Computed values

| crystal | case | functional | remark | Rh 3d5/2 core-level binding energy (CLBE, Fermi-level reference, aligned to one measured peak) [eV] | Rh 3d5/2 CLS relative to the substrate component [eV] | Rh 3d5/2 initial-state shift vs. the substrate line [eV] | screening component of the substrate-referenced rhodium 3d5/2 binding-energy shift [eV] |
|---|---|---|---|---|---|---|---|
| clean Rh(111) surface | surface Rh atom (bonded to 9 Rh, and to O of the adsorbate; 0.1 Å above the adsorbate-free surface's top heavy atom) beside reacted AlMe2(OiPr) (split into C4H10AlO (on Rh) and CH3 (on Rh)), surface coverage 1.01 nm⁻² | r2SCAN ΔSCF on r2SCAN+rVV10 geometries | its lab check passed, but had no case like this; other products may be lower | 307.08 | -0.14 | -0.21 | 0.07 |